Calculated properties

When the removal of one surface atom as H2O(g) on initially bare hexagonal La₂O₃(0001) after adsorption of 7.5 HBr per nm² (A = 1.20 nm² per surface cell) is calculated with rev-vdW-DF2//r2SCAN+rVV10 (remark: not checked against measurements; a rebuilt layer, which a real surface needn't reach; an upper bound), the removal energy (at the easiest site found, with any ligands taken from the surface) is 1.77 eV.

We ran RPBE//r2SCAN+rVV10 on the removal of one surface atom as NH3(g) on restructured bare (0001) surface of β-Si₃N₄ following adsorption of 6.0 molecules of HF per square nanometer (A = 1.50 nm² per surface cell) (remark: not checked against measurements; a rebuilt layer, which a real surface needn't reach; an upper bound) and found that its removal energy (at the easiest site found, with any ligands taken from the surface) is 4.43 eV.

When the removal of one surface atom as SrCl2(g) on Cl-substituted TiO₂-terminated tetragonal SrTiO₃(001), initially bare, with 7.4 O per nm² each swapped for 2 Cl (A = 1.21 nm² per surface cell) is calculated with HSE06//r2SCAN+rVV10 (remark: not checked against measurements; a rebuilt layer, which a real surface needn't reach; an upper bound), the removal energy (at the easiest site found, with any ligands taken from the surface) is 2.41 eV.

When the removal of one surface atom as CBr(g) on diamond(100)-(2×1), with one H on each dimer atom, after replacing 1.0 H per nm² by Br (A = 1.01 nm² per surface cell) is calculated with r2SCAN+rVV10 (remark: not checked against measurements; an upper bound), the removal energy (at the easiest site found, with any ligands taken from the surface) is 9.39 eV.

When the removal of one surface atom as CI4(g) on initially bare 4H-SiC(11-20), after adsorbing 7.5 I per nm² (1.07 nm² cell) is calculated with RPBE//r2SCAN+rVV10 (remark: not checked against measurements; an upper bound), the removal energy (at the easiest site found, with any ligands taken from the surface) is 2.28 eV.

We ran r2SCAN+rVV10 on the removal of one surface atom as InI(g) on initially clean InP(110) after adsorption of 1.4 I atoms per nm² (A = 1.47 nm² per surface cell) (remark: not checked against measurements; an upper bound) and found that its removal energy (at the easiest site found, with any ligands taken from the surface) is 2.85 eV.

When the removal of one surface atom as ZnCl2(g) on initially bare amorphous InGaZnO4, after adsorbing 3.4 HCl per nm² (1.16 nm² cell) is calculated with r2SCAN+rVV10 (remark: not checked against measurements; a rebuilt layer, which a real surface needn't reach; an upper bound; one patch of a glass that a learned potential made), the removal energy (at the easiest site found, with any ligands taken from the surface) is 4.11 eV.

We ran RPBE//r2SCAN+rVV10 on the removal of one surface atom as SiBr3(g) on clean p(2×2)-reconstructed Si(100) surface with asymmetric (buckled) dimers after uptake of 5.1 HBr/nm² (A = 1.18 nm² per surface cell) (remark: not checked against measurements; a rebuilt layer, which a real surface needn't reach; an upper bound) and found that its removal energy (at the easiest site found, with any ligands taken from the surface) is 2.03 eV.